Calculated properties

Compound & Method & Remark & Result \\
\hline
dissociation of adsorbed OBO into adsorbed BO and O on Ru(0001) & harmonic transition-state theory on rev-vdW-DF2 & this method missed its lab check on barriers & log10 of the forward rate constant in s⁻¹ at 200 °C 1.7; log10 of the forward rate constant in s⁻¹ at 300 °C 3.5; log10 of the forward rate constant in s⁻¹ at 400 °C 4.8; log10 of the reverse rate constant in s⁻¹ at 300 °C, per site at unit coverages 4.0 \\
Mo(CO)(NO)(a) → Mo(NO)(a) + CO(a) on the molybdenum (110) surface & harmonic transition-state theory on r²SCAN+rVV10//rev-vdW-DF2 & the same calculation in rev-vdW-DF2 missed its lab check on barriers & log10 of the forward rate constant in s⁻¹ at 200 °C -1.5; log10 of the forward rate constant in s⁻¹ at 300 °C 1.0; log10 of the forward rate constant in s⁻¹ at 400 °C 2.7 \\